According to r2SCAN+rVV10 with HSE06 band edges, cubic BaMoO3(111) on trigonal Ho2O2Se(0001) (remark: this method failed a lab check: a barrier's change between two metals on one substrate; 4f levels left out) has a φBn of 1.20 eV and a φBp of 1.76 eV. According to r2SCAN+rVV10, fcc Cu(100)/rhombohedral KYS2(10-11) has a minimum interfacial distance of 2.30 Å and an interface dipole Δ of 2.06 eV. According to r2SCAN+rVV10 with HSE06 band edges, hexagonal Tm(0001) on rhombohedral AgScO2(01-12) (remark: this method failed a lab check: a barrier's change between two metals on one substrate; 4f levels left out) has a φBn of 1.25 eV and a φBp of 2.27 eV. According to r2SCAN+rVV10 with HSE06 band edges, hexagonal Re(0001) on cubic CaS(100), fit 2 (remark: this method failed a lab check: a barrier's change between two metals on one substrate) has a φBn of 0.524 eV and a φBp of 2.87 eV. At the r2SCAN+rVV10 with HSE06 band edges level, fcc Ag(110) on tetragonal ZnSiAs2(101) (remark: this method failed a lab check: a barrier's change between two metals on one substrate) shows a φBn of 1.33 eV and a φBp of 0.365 eV. At the r2SCAN+rVV10 level, P63/mmc MoS2(0001) on P42/nmc HfO2(101) shows a W_sep of 0.365 J/m², a minimum interfacial distance of 3.02 Å and an interface dipole Δ of 0.00853 eV. At the HSE06 with spin–orbit coupling level, the Ga0.8125Al0.1875Sb/Al0.9375In0.0625Sb interface (substrate: Al0.9375In0.0625Sb(001)) shows a band offset CBM(In0.0625Al0.9375Sb) − CBM(Al0.1875Ga0.8125Sb) of 0.481 eV, a band offset VBM(Al0.1875Ga0.8125Sb) − VBM(In0.0625Al0.9375Sb) of 0.388 eV, a calculated bandgap of Ga0.8125Al0.1875Sb of 0.648 eV and a calculated bandgap of Al0.9375In0.0625Sb of 1.52 eV. At the r2SCAN+rVV10 level, fcc Pt(110)/rhombohedral B6As(01-12) shows a minimum interfacial distance of 2.06 Å and an interface dipole Δ of 0.326 eV. At the r2SCAN+rVV10 level, Pb(001) on Ti-ended CaTiO3(010) (orthorhombic perovskite structure) (remark: this method failed a lab check: a work of adhesion's change between two substrates) shows a W_sep of 0.480 J/m², a work of adhesion (limited to the metal's work of cohesion) of 0.484 J/m² and a wetting angle of 87.9 °. According to r2SCAN+rVV10, the CaWO4(112) (scheelite structure)/Bi(0001) interface has an interfacial separation of 1.97 Å. According to r2SCAN+D4, Bi2SeS2 in Pnma has a shear elastic modulus of 15 GPa and an elastic modulus of 39 GPa. At the r2SCAN+rVV10 level, the TiO2-terminated SrTiO3(001) (cubic perovskite structure)/Ru(0001) interface shows an interfacial separation of 2.04 Å. At the r2SCAN+rVV10 with HSE06 band edges level, Fd-3m Si(111) on R-3m Bi2Te2Se(0001) shows a band offset VBM(Si) − VBM(Bi2Te2Se) of 0.498 eV and a band offset CBM(Si) − CBM(Bi2Te2Se) of 1.32 eV. At the HSE06 hybrid DFT level, Ga2GeO5 in Pnnm shows a calculated band gap of 4.48 eV. At the DFT (PBEsol) level, V5Se4 in I4/m shows a ΔEf of -0.71 eV per atom. According to r2SCAN+rVV10, hexagonal NbB2(10-11)/cubic Ca3SnO(110) (remark: this method failed a lab check: work of separation) has a W_sep of 1.14 J/m².